DFT results

| Crystal | Case | Method | Remark | Segregation energy from a substitutional site in bulk NiSi2 (negative if bound) [eV] |
|---|---|---|---|---|
| substitutional Cl on the Si sublattice at the Σ5 (310)/[001] STGB in fluorite NiSi2 | Si-site substitution at the loosest site, GB area per solute 0.92 nm² | DFT-r2SCAN | not checked against measurements | -1.34 |